{"compound": "InGaPSb", "space_group": "P3m1", "system": "shear strain of +4.5% between the [1-100] and [11-20] directions", "method": "PET-OMAD-S (machine-learned potential)", "E_strained − E_unstrained [meV per atom]": 2.501, "shear stress σ_s [GPa]": 0.683}
{"compound": "Ga₂Al₃As₄Bi", "space_group": "R3m", "method": "DFT (r2SCAN)", "DOS within ~0.2 eV of E_F [states/eV per atom]": 0.027}
{"compound": "Ru2CoCu", "space_group": "Pmmm", "system": "+1.5% biaxial strain in the (001) plane", "method": "DFT-PBEsol", "remark": "doubtful", "atomic volume [Å3/atom]": 12.3}
{"compound": "GeSnSe₄", "system": "ultrathin sheet, ε_biax = +1.6% in plane", "method": "DFT-PBE", "remark": "doubtful: the result may have an error that comes from the set-up or the analysis", "effective mass of electrons [m₀]": 0.35}